DFT results

(110)-oriented tetragonal CaPbTe2 surface (#123) by r2SCAN meta-GGA → ionization potential 4.65 eV
ZnIn2GeAs4 (I-42m), (102) surface by r2SCAN+rVV10 → ionization potential 5.09 eV